[r²SCAN] HfZrNbTe6 (P3m1): D(E) averaged from about 0.2 eV below to about 0.2 eV above EF = 0.424 states/eV per atom
[LDA] Zr6GaSi (P-6m2): D(E) averaged from about 0.2 eV below to about 0.2 eV above EF = 0.655 states/eV per atom
[TM] D022 VAl3 (I4/mmm), uniaxial [100] strain of +1.6%, laterally clamped: D(E) averaged from about 0.2 eV below to about 0.2 eV above EF = 0.239 states/eV per atom, average electron speed at the Fermi level = 1.990 10⁵ m/s, strain energy Es = 2.826 meV per atom, axial stress under uniaxial loading (tensile positive) = 3.755 GPa
[r²SCAN] YZn3Co2 (Cmmm): D(E) averaged from about 0.2 eV below to about 0.2 eV above EF = 0.481 states/eV per atom, spin polarization P close to the Fermi level = -2.67 %, maximum site-projected spin moment = 1.555 μ_B
[LDA] Pb2SiGe3 (Imm2): D(E) averaged from about 0.2 eV below to about 0.2 eV above EF = 0.240 states/eV per atom
[r²SCAN] Sc3Al4Ge2 (P-62m): D(E) averaged from about 0.2 eV below to about 0.2 eV above EF = 0.486 states/eV per atom
[r²SCAN] BeCdGe2Bi4 (I-4): D(E) averaged from about 0.2 eV below to about 0.2 eV above EF = 0.089 states/eV per atom
[HSE06] Mn2RhIn (F-43m) (remark: not the ground state): D(E) averaged from about 0.2 eV below to about 0.2 eV above EF = 0.307 states/eV per atom, spin polarization P close to the Fermi level = 9.25 %, modulus of rigidity (Hill average) = 36.70 GPa, modulus of elasticity (Hill average) = 99.65 GPa, elastic tensor component C11 = 126.3 GPa, elastic tensor component C12 = 111.7 GPa